DFT results

Task: estimate the r2SCAN result for orthorhombic TaHfC (space group Pnma, No. 62).
Answer: mean Bader atomic volume of hafnium 15.0 Å^3, mean Bader atomic volume of tantalum 17.3 Å^3 and mean Bader atomic volume of carbon 12.5 Å^3

Task: estimate the r2SCAN+rVV10 result for Tl3ScSb2Te6 (space group C2/m).
Answer: mean Bader atomic volume of thallium 31.6 Å^3, mean Bader atomic volume of scandium 12.3 Å^3, mean Bader atomic volume of antimony 25.1 Å^3 and mean Bader atomic volume of tellurium 39.2 Å^3

Task: estimate the r2SCAN result for monoclinic Zn6Pt5Ir (space group P2/m, No. 10).
Answer: mean Bader atomic volume of iridium 18.1 Å^3, mean Bader atomic volume of platinum 18.1 Å^3 and mean Bader atomic volume of zinc 10.0 Å^3

Q: What does r2SCAN give for orthorhombic Al6Ga2Pt (space group Immm, No. 71)?
A: The mean Bader atomic volume of platinum is 41.1 Å^3, the mean Bader atomic volume of gallium is 31.0 Å^3 and the mean Bader atomic volume of aluminum is 9.6 Å^3.

Task: estimate the r2SCAN+rVV10 result for monoclinic C2H4NaO6P (space group P2/c, No. 13).
Answer: mean Bader atomic volume of sodium 8.6 Å^3, mean Bader atomic volume of hydrogen 3.5 Å^3, mean Bader atomic volume of carbon 5.9 Å^3, mean Bader atomic volume of phosphorus 2.9 Å^3 and mean Bader atomic volume of oxygen 16.3 Å^3

Task: estimate the r2SCAN result for rhombohedral IrNi (space group R-3m, No. 166).
Answer: mean Bader atomic volume of nickel 10.2 Å^3 and mean Bader atomic volume of iridium 15.2 Å^3

Q: What does r2SCAN give for orthorhombic Ru3Mn5 (space group Pmmm, No. 47)?
A: The mean Bader atomic volume of manganese is 11.3 Å^3 and the mean Bader atomic volume of ruthenium is 17.5 Å^3.

Q: What does r2SCAN give for tetragonal AmCuOSe (space group P4/nmm, No. 129)?
A: The mean Bader atomic volume of copper is 13.2 Å^3, the mean Bader atomic volume of americium is 18.6 Å^3, the mean Bader atomic volume of oxygen is 12.0 Å^3 and the mean Bader atomic volume of selenium is 24.9 Å^3.

Q: What does r2SCAN give for tetragonal Zn3HfSc2 (space group P4/mmm, No. 123)?
A: The mean Bader atomic volume of scandium is 12.2 Å^3, the mean Bader atomic volume of hafnium is 17.2 Å^3 and the mean Bader atomic volume of zinc is 22.5 Å^3.

Q: What does r2SCAN+rVV10 give for hexagonal CsSb4O6Br (space group P6/mmm, No. 191)?
A: The mean Bader atomic volume of cesium is 36.7 Å^3, the mean Bader atomic volume of antimony is 22.2 Å^3, the mean Bader atomic volume of oxygen is 17.5 Å^3 and the mean Bader atomic volume of bromine is 41.7 Å^3.

Task: estimate the r2SCAN+rVV10 result for monoclinic Ca4AsI5 (space group C2/m, No. 12).
Answer: mean Bader atomic volume of calcium 14.6 Å^3, mean Bader atomic volume of arsenic 43.3 Å^3 and mean Bader atomic volume of iodine 50.7 Å^3

Task: estimate the r2SCAN result for hexagonal La5Ge3P (space group P6_3/mcm, No. 193).
Answer: mean Bader atomic volume of lanthanum 24.8 Å^3, mean Bader atomic volume of germanium 37.5 Å^3 and mean Bader atomic volume of phosphorus 27.0 Å^3

Q: What does r2SCAN give for triclinic AmLaLiSbO6 (space group P-1, No. 2)?
A: The mean Bader atomic volume of lithium is 3.1 Å^3, the mean Bader atomic volume of lanthanum is 17.7 Å^3, the mean Bader atomic volume of americium is 17.5 Å^3, the mean Bader atomic volume of antimony is 8.6 Å^3 and the mean Bader atomic volume of oxygen is 13.3 Å^3.

Task: estimate the r2SCAN result for tetragonal RhNi4La2Si3 (space group P-4m2, No. 115).
Answer: mean Bader atomic volume of lanthanum 19.6 Å^3, mean Bader atomic volume of nickel 14.2 Å^3, mean Bader atomic volume of rhodium 18.1 Å^3 and mean Bader atomic volume of silicon 16.0 Å^3

Task: estimate the r2SCAN result for tetragonal Ga12AuY3 (space group P4/mmm, No. 123).
Answer: mean Bader atomic volume of yttrium 15.5 Å^3, mean Bader atomic volume of gold 21.7 Å^3 and mean Bader atomic volume of gallium 19.5 Å^3

Q: What does r2SCAN+rVV10 give for monoclinic Sn2BrCl3 (space group C2/m, No. 12)?
A: The mean Bader atomic volume of tin is 25.3 Å^3, the mean Bader atomic volume of bromine is 37.7 Å^3 and the mean Bader atomic volume of chlorine is 30.4 Å^3.

Task: estimate the r2SCAN+rVV10 result for orthorhombic CdCaRb2P2 (space group Ibam, No. 72).
Answer: mean Bader atomic volume of rubidium 30.4 Å^3, mean Bader atomic volume of calcium 14.8 Å^3, mean Bader atomic volume of cadmium 21.4 Å^3 and mean Bader atomic volume of phosphorus 40.0 Å^3

Q: What does r2SCAN give for monoclinic Ti4ScSe8 (space group C2, No. 5)?
A: The mean Bader atomic volume of scandium is 10.8 Å^3, the mean Bader atomic volume of titanium is 10.1 Å^3 and the mean Bader atomic volume of selenium is 29.7 Å^3.

Q: What does r2SCAN+rVV10 give for La3Sc2Se7 (space group C2/m)?
A: The mean Bader atomic volume of lanthanum is 21.8 Å^3, the mean Bader atomic volume of scandium is 11.3 Å^3 and the mean Bader atomic volume of selenium is 32.4 Å^3.

Q: What does r2SCAN give for tetragonal Zn4IrY5 (space group P4/mmm, No. 123)?
A: The mean Bader atomic volume of yttrium is 16.7 Å^3, the mean Bader atomic volume of iridium is 29.5 Å^3 and the mean Bader atomic volume of zinc is 26.9 Å^3.

Task: estimate the r2SCAN+U result for tetragonal NiLiNa2F6 (space group I4/mmm, No. 139).
Answer: mean Bader atomic volume of sodium 9.0 Å^3, mean Bader atomic volume of lithium 2.6 Å^3, mean Bader atomic volume of nickel 6.7 Å^3 and mean Bader atomic volume of fluorine 13.6 Å^3

Q: What does r2SCAN+rVV10 give for triclinic C13H6F4I2N2S (space group P-1, No. 2)?
A: The mean Bader atomic volume of carbon is 9.6 Å^3, the mean Bader atomic volume of hydrogen is 5.8 Å^3, the mean Bader atomic volume of nitrogen is 14.1 Å^3, the mean Bader atomic volume of sulfur is 31.2 Å^3, the mean Bader atomic volume of iodine is 44.4 Å^3 and the mean Bader atomic volume of fluorine is 16.0 Å^3.

Q: What does r2SCAN give for AgPtTeO6 (space group C2/c)?
A: The mean Bader atomic volume of silver is 15.8 Å^3, the mean Bader atomic volume of platinum is 12.4 Å^3, the mean Bader atomic volume of tellurium is 9.0 Å^3 and the mean Bader atomic volume of oxygen is 12.6 Å^3.

Task: estimate the r2SCAN result for rhombohedral SnZr6N (space group R-3, No. 148).
Answer: mean Bader atomic volume of zirconium 20.2 Å^3, mean Bader atomic volume of tin 30.9 Å^3 and mean Bader atomic volume of nitrogen 12.5 Å^3